1. Zn2TlRbSb2 (P-3m1), (11-20) surface, slab thickness = 6.8 Å: DFT (PBEsol) conduction band minimum below the vacuum level 3.4 eV
2. Rb2AgAuH6 (I4/mmm), (100) surface, 11.7 Å film: HISS conduction band minimum below the vacuum level 1.8 eV
3. CsIF6 (R-3), (11-20) surface, 12.2 Å film: HISS conduction band minimum below the vacuum level 3.1 eV
4. RhSbO4 (I41md), (110) surface, 11.6 Å film: DFT (r2SCAN) conduction band minimum below the vacuum level 5.8 eV
5. monoclinic zinc diarsenide, (001) surface, slab thickness = 11.7 Å: SCAN+rVV10 conduction band minimum below the vacuum level 4.8 eV
6. Li3NbO4 (I4/mmm), (100) surface, 6.1 Å film: optB88-vdW conduction band minimum below the vacuum level 4.6 eV
7. MnTiS4 (P2/m), two-dimensional structure, 1 layer thick: hybrid DFT (HSE06) conduction band minimum below the vacuum level 5.7 eV
8. Mg2Cd3Se2Te3 (Cm), (010) surface, 6.7 Å film: BEEF-vdW conduction band minimum below the vacuum level 3.9 eV
9. magnesium carbodiimide (Pnma), (010) surface, slab thickness = 4.9 Å: DFT-LDA conduction band minimum below the vacuum level 2.2 eV
10. VKCl6 (F-43m), (110) surface, slab thickness = 10.2 Å: DFT (r2SCAN) conduction band minimum below the vacuum level 6.6 eV
11. HfSbTe (Immm), (100) surface, slab thickness = 3.8 Å: AM05 conduction band minimum below the vacuum level 3.9 eV
12. Sn4HfSSe9 (Cm), two-dimensional structure, 2L: rev-vdW-DF2 (remark: doubtful) conduction band minimum below the vacuum level 5.6 eV
13. hexagonal diamond elemental silicon (P6_3/mmc), (10-11) surface, d_slab = 7.3 Å, hydrogen termination: DFT (r2SCAN) conduction band minimum below the vacuum level 3.6 eV
14. HfNAt, sheet: DFT (PBEsol) conduction band minimum below the vacuum level 4.0 eV
15. ordered Sr0.2Ca0.8O (C2/m), (010) surface, slab thickness = 3.4 Å: hybrid DFT (HSE06) conduction band minimum below the vacuum level 1.2 eV
16. Ga5PAs3Sb (Cm), (010) surface, 8.1 Å film: HISS+SOC conduction band minimum below the vacuum level 3.8 eV
17. HgTl2Se2 (Pbam), (010) surface, slab thickness = 17.1 Å: DFT (r2SCAN) conduction band minimum below the vacuum level 4.3 eV
18. MoSTe (Imm2), two-dimensional structure, 2L: DFT-LDA conduction band minimum below the vacuum level 4.3 eV
19. TiNaCs2Br6, slab model of the (110) surface, thickness t ≈ 8 Å: DFT (PBEsol) conduction band minimum below the vacuum level 3.9 eV
20. YGe2NbO6 (Amm2), (010) surface, slab thickness = 9.3 Å: SOGGA conduction band minimum below the vacuum level 3.4 eV
21. MgSO4 (I41/amd), (110) surface, 7.0 Å film: DFT (r2SCAN) conduction band minimum below the vacuum level 2.3 eV
22. ordered Mg0.4Cd0.4Zn0.2S (Imm2), (100) surface, slab thickness = 4.0 Å: HSE12s+SOC conduction band minimum below the vacuum level 3.2 eV
23. HgGaSbTe (R3m), (11-20) surface, 4.4 Å film: DFT (PBEsol) conduction band minimum below the vacuum level 3.9 eV
24. LaSeCl (Pnma), (100) surface, slab thickness = 11.3 Å: hybrid DFT (HSE06) conduction band minimum below the vacuum level 4.2 eV